DFT results

NaPo6Te2 (R-3); r²SCAN, for the best-conducting or the mean polarisation (remark: above a zero of ε1 at 0.68 eV that is too damped to count); Epl of the lowest plasmon mode (best-conducting or average polarization): 5.38 eV
Lu2SnC (P63/mmc); r²SCAN, for the best-conducting or the mean polarisation (remark: above a zero of ε1 at 1.06 eV that is too damped to count); Epl of the lowest plasmon mode (best-conducting or average polarization): 15.43 eV
tetragonal Na2CaHg (P4mm); r²SCAN+rVV10, for the best-conducting or the mean polarisation; Epl of the lowest plasmon mode (best-conducting or average polarization): 6.83 eV
cubic LiSn (Pm-3m); r²SCAN, for the best-conducting or the mean polarisation; Epl of the lowest plasmon mode (best-conducting or average polarization): 13.72 eV